[r2SCAN+rVV10] substrate-free ZrO2 film with a thickness of 6 cation layers, cut parallel to the (010) plane of the polar Pca21 crystal, polar c axis, 1 O adsorbed as peroxide per 27 Å² cell on each surface (remark: not checked against measurements; the k-mesh can miss a band edge): E_vac − E_CBM(bulk) averaged over both faces = 3.30 eV